Computed values

| compound | system | method | remark | relative enthalpy at 298 K (vs. separated reactants) [kJ/mol] |
|---|---|---|---|---|
| product adduct in the gas-phase ligand-exchange reaction of WCl5 with GeH4 to give WHCl4 and GeH3Cl | spin doublet | PBE0-D3(BJ)//ωB97X-D3(BJ) | not checked against measurements; strong spin-orbit coupling is left out | -5.6 |
| the product complex of the gas-phase ligand exchange Rh(C2H4)2(acac) + GeH4 → RhH(C2H4)2 + GeH3OC(CH3)(CHC(CH3)(O)) | singlet; acac: acetylacetonate | PBE0-D3(BJ)//ωB97X-D3(BJ) | not checked against measurements | 70.3 |
| intermediate of the gas-phase addition MoO2(acac)2 + BCl3 → MoO(BCl2O)(acac)2Cl | singlet, with both the old and the new bonds; acac: acetylacetonate | ωB97M-V//ωB97X-D3(BJ) | not checked against measurements | -15.8 |
| the reactant complex of the gas-phase insertion WBr5 + SiF2 → W(SiBrF2)Br4 | doublet | PW6B95-D3(BJ)//ωB97X-D3(BJ) | not checked against measurements; strong spin-orbit coupling is left out | -35.0 |
| the product complex of the gas-phase ligand exchange SiH2I2 + Al(N(CH3)2)3 → SiHI2N(CH3)2 + AlH(N(CH3)2)2 | singlet | PBE0-D3(BJ)//ωB97X-D3(BJ) | not checked against measurements | -90.7 |
| product adduct in the gas-phase ligand-exchange reaction of Co(CH2CHCH2)(CO)3 with Al(C2H5)3 to give Co(C2H5)(CO)3 and Al(CH2CHCH2)(C2H5)2 | spin multiplicity 1 | r2SCAN-D4//ωB97X-D3(BJ) | not checked against measurements | 19.2 |
| product adduct in the gas-phase ligand-exchange reaction of InF3 with SiH2I2 to give InF2I and SiH2FI | spin multiplicity 1 | ωB97M-V//ωB97X-D3(BJ) | not checked against measurements | -200.0 |
| the reactant complex of the gas-phase oxidative addition NbHCp2 + SiH2Cl2 → NbH(SiH2Cl)Cp2Cl | triplet | PW6B95-D3(BJ)//ωB97X-D3(BJ) | not checked against measurements | -22.1 |
| reactant complex of the gas-phase ligand exchange Co(tmeda)Cl2 + Al(CH3)3 → Co(tmeda)(CH3)Cl + Al(CH3)2Cl | quartet; tmeda: tetramethylethylenediamine | ωB97M-V//ωB97X-D3(BJ) | not checked against measurements | -73.4 |
| pre-reaction complex of the gas-phase ligand exchange WO2Cl2 + Al(C2H5)3 → WO2(C2H5)Cl + Al(C2H5)2Cl | spin multiplicity 1 | PBE0-D3(BJ)//ωB97X-D3(BJ) | not checked against measurements | -67.2 |
| reactant complex of the gas-phase ligand exchange Ni(acac)2 + AlI3 → Ni(acac)I + Al(acac)I2 | triplet; acac: acetylacetonate | r2SCAN-D4//ωB97X-D3(BJ) | not checked against measurements; a ground state's spin is unsure | -118.0 |
| intermediate in the gas-phase ligand metathesis NiCl2 + Al(C2H5)3 → Ni(C2H5)Cl + Al(C2H5)2Cl | triplet, both the breaking and the forming bonds present | r2SCAN-D4//ωB97X-D3(BJ) | not checked against measurements | -172.7 |